Simulation summary

1. Bi5Te4Se2Cl2 in R-3m: r²SCAN+rVV10 E_f -0.47 eV atom⁻¹